Simulation summary

Within HSE06 hybrid DFT, Ca on Al's site next to Zr on Al's site in alpha-Al2O3 (R-3c) (in its lowest form at each charge) (remark: not checked against measurements) is found to have a change in formation energy at a hydrostatic volume change of -1.5% (charge 0) of 553 meV, a change in formation energy at a hydrostatic volume change of +1.5% (charge 0) of -539 meV, a change in formation energy at -2% biaxial strain in the (001) plane (charge 0) of 1410 meV, a change in formation energy at +2% biaxial strain in the (001) plane (charge 0) of -1334 meV, a change in formation energy at -1% strain under uniaxial stress along [100] in the most favourable orientation (charge 0) of 240 meV and a change in formation energy at +1% strain under uniaxial stress along [100] in the most favourable orientation (charge 0) of -240 meV.